Calculated properties

| formula | space group | system | method | remark | result |
|---|---|---|---|---|---|
| rock-salt lithium hydride | - | Liᵢ center, in the growth that favours it most | r2SCAN with HSE06 band edges | - | formation energy with Fermi level in mid gap 0.82 eV |
| Ca4Ti4O11 | P1 | - | r2SCAN+U | - | energy above hull 72 meV/atom; density 3.87 g/cm³ |
| Mo₀.₇₅V₀.₂₅O₂ | P4₂/mnm | random solid solution | r2SCAN+U | - | mean nearest neighbour distances (Mo–O) 2.03 Å; mean nearest neighbour distances (V–O) 1.97 Å |
| monoclinic HfO2 | P21/c | W on Hf's site next to a vacancy of O | HSE06 | some electrons of W_Hf–v_O(-3) may be the host's own; shallow levels aren't counted | lowest stable charge -3 e |